Computed values

Within optB88-vdW, a neutral C vacancy in Ni6In2C (space group Fm-3m) (36-atom cell) is found to have a DOS within ~0.4 eV of E_F of 0.503 states/eV per atom.
Within HISS+SOC, the (100) face of SrMg2PtGa (space group I4mm, #107) (slab thickness = 8.7 Å) is found to have a WF of 3.37 eV.